{"compound": "dissociation of adsorbed SiH₃N(CH₃)₂ into adsorbed N(CH₃)₂ and SiH₃ on the Ni/Si-terminated NiSi(111) surface bearing 1.7 CH₂CHCH₂ per nm²", "system": "in-plane cell area 1.16 nm²", "method": "harmonic transition-state theory on RPBE//rev-vdW-DF2", "remark": "an adsorbed state may be short-lived; may be too fast, as any rise to the separated fragments isn't counted; the reactant is unbound in this method, so this means little", "log10(k1/s⁻¹), forward step, T = 200 °C": 11.4, "log10(k1/s⁻¹), forward step, T = 300 °C": 11.7, "log10(k1/s⁻¹), forward step, T = 400 °C": 11.9}
{"compound": "the reaction HCHO* → CH2* + O* on Rh(111) precovered with 9.9 CO per nm²", "system": "1.01 nm² cell", "method": "RPBE//rev-vdW-DF2", "remark": "the reactant is unbound in this method, so this means little", "barrier height from the adsorbed reactant to the transition state [eV]": 1.78}
{"compound": "Si vacancy near the Al₂O₃/Si(001) interface", "system": "4.6 Å into the Si from interface 2, the lower (001) face of Si against Al2O3, at a site bonded to 4 Si", "method": "HISS", "remark": "one site in one model; a nearby site is lower; a lower state of another sort isn't counted; not converged with the cell's size; the same calculation in HSE06 missed its lab check", "energy of the -1/-2 charge transition level above the valence-band maximum of silicon [eV]": 1.24}
{"compound": "indium gallium zinc oxide", "space_group": "R3m", "system": "strontium atom occupying a gallium lattice site, ordered structure, -1 charge state", "method": "HSE06 (partly with r2SCAN force constants) + T-matrix", "remark": "not checked against measurements; the defect's scattering is probably a little low; a charged defect's resonance can depend on the cell's size; the real, disordered material conducts heat much less well", "lowest resonant phonon-scattering frequency, sharp or broad, from the scattering phase shifts [THz]": 2.1}
{"compound": "the aqueous oxidation of the Si-H bond of Si(SiH3)3-H (a cluster model of silicon) by HO2⁻", "system": "6 further explicit waters, etchant at 1 mol/L, one-step oxidation", "method": "r2SCAN-D4/SMD//B3LYP-D4", "remark": "this method missed its lab check; the change with temperature is unreliable", "lg(k/s⁻¹) per bond from Eyring theory at 80 °C and c(etchant) = 1 mol/L": 3.4}
{"compound": "gold", "space_group": "Fm3̄m", "system": "Y replacing Au at the coherent twin interface with (111) twin plane, vs. its position in the bulk host", "method": "r2SCAN (VASP)", "remark": "not checked against measurements", "segregation energy in a hexagonally stacked layer 0.0 Å from the fault centre [eV]": -0.011, "E_seg (cubic stacking, 2.4 Å from the fault midplane) [eV]": -0.026, "E_seg (cubic stacking, 4.8 Å from the fault midplane) [eV]": -0.006}
{"compound": "CHF3 adsorbed on bare Si0.5Ge0.5(100), with buckled dimers (p(2×2))", "system": "coverage 0.82 per nm², intact", "method": "ωB97M-V//r2SCAN+rVV10", "remark": "the same calculation in r2SCAN+rVV10 missed its lab check; one random arrangement of the alloy", "adsorption energy, defined as E(adsorbate/surface) − E(surface) − E(free adsorbate) [eV]": -0.31}
{"compound": "α-cristobalite SiO2(101) with 4.9 single silanols per nm²", "system": "band of the Si-O stretch of OH bonded to Si (mixed with the bend of OH bonded to Si; motion of the slab's own bonds; 5 modes per cell) at the reacting site before the step O-H* + Hf(OEt)4 → O-Hf(OEt)3* + EtOH, 1.6 nm² cell", "method": "PBEsol", "remark": "such values missed their lab check in r2SCAN+rVV10", "intensity-weighted ⟨ν̃_harm⟩ [cm-1]": 905}
{"compound": "monoclinic gallium oxide", "system": "gallium vacancy neighboring interstitial hydrogen, Ga site, CN = 4 (O), d_avg = 1.84 Å, M = 2 μB (q = +2), 1 μB (q = +1)", "method": "HSE06", "remark": "the same atoms are lower as another defect", "(+/2+) CTL above the VBM [eV]": 1.09, "(+/2+) CTL below the CBM [eV]": 3.12}
{"compound": "amorphous oxide of Ga and Zn in the atomic ratio 1:2", "system": "Ga atom (neighbours O at 1.79, 1.82 and 1.86 Å; H at 1.68 Å; nearest metal Zn at 3.17 Å; 1.68 Å from the defect) at an O vacancy holding one H (charge +1; as H on metal; the missing O was bonded to 1 Ga and 2 Zn; nearest metals Ga at 1.8 Å, Zn at 1.9 Å, Zn at 2.4 Å, Zn at 3.3 Å and Zn at 3.4 Å)", "method": "LAK ΔSCF on r2SCAN geometries", "remark": "not checked against measurements; a learned potential made the glass; without the cell's charged background, about 0.2 eV higher per unit of positive charge", "Ga 2p core-level shift (CLS) from the mean Ga binding energy in the pristine film [eV]": -0.14}
{"compound": "tantalum carbide", "space_group": "Fm3̄m", "system": "rhodium diffusion by exchange with a vacancy, Ta-site substitutional–vacancy pair, vacancy also on the Ta site", "method": "r2SCAN", "remark": "not checked against measurements", "binding energy of the solute–vacancy pair (positive values mean binding) [eV]": 0.34}
{"compound": "polar Pca2₁ phase of Hf₀.₅Zr₀.₅O₂ with 18.8 cat.% Cr and compensating vacancies on 4.69% of O sites", "system": "cell relaxed to zero stress, single Hf₁₃Zr₁₃Cr₆O₆₁ SQS, all units switched together through Pbcm, oxygen penetrating the cation planes", "method": "r2SCAN", "remark": "not checked against measurements; an electronic state is unsure", "polarization switching barrier [meV per formula unit]": 198.8, "energy of the switched state relative to the initial state, with the dopant sites unchanged [meV per formula unit]": 24.6, "c-axis spontaneous polarization, half the polarization change on switching [μC/cm²]": 81.7}
{"compound": "bare Al(111)", "system": "ordered monolayer of the carboxylic acid C3H6O2 (R-COOH → RCOO* + ½ H2, R = ethyl), 4.15 molecules per nm², 2 per cell", "method": "r2SCAN+rVV10 on rev-vdW-DF2 geometries", "remark": "not checked against measurements; a thicker slab binds a little more weakly", "energy change per molecule on reaction of the gas with the uncoated surface (negative if energy is released) [eV]": -1.92}
{"compound": "a bilayer of H-MoSeTe (Se-Mo-Te from the bottom) in AbA BaB stacking", "system": "sites lettered from the bottom, anions in capitals", "method": "LDA", "remark": "not checked against measurements", "E_VBM − E_vac (top side) [eV]": -4.469, "conduction-band minimum (CBM) measured from the upper-surface vacuum level [eV]": -3.692}
{"compound": "a rearranged form of amorphous Si3N4 with F and NH, after adsorbing 0.9 HF per nm²", "system": "1.16 nm² cell", "method": "r2SCAN+rVV10", "remark": "a rebuilt layer, which a real surface needn't reach; one patch of a glass that a learned potential made", "energy of the highest occupied electronic state in the slab's upper half, with the vacuum level at zero [eV]": -6.49, "LUMO level of the upper half of the slab relative to vacuum [eV]": -2.07}
{"compound": "gaseous ZnCl2(PH3)", "system": "name: dichloro(phosphine)zinc", "method": "binary-encounter-Bethe (BEB) theory on G0W0 levels//ωB97X-D3(BJ)", "remark": "not checked against measurements", "Maxwellian electron-impact ionization rate coefficient at Te = 2 eV [m³/s]": 3.4e-16, "Maxwellian electron-impact ionization rate coefficient at Te = 3 eV [m³/s]": 3e-15, "Maxwellian electron-impact ionization rate coefficient at Te = 5 eV [m³/s]": 2e-14, "Maxwellian electron-impact ionization rate coefficient at Te = 10 eV [m³/s]": 1e-13}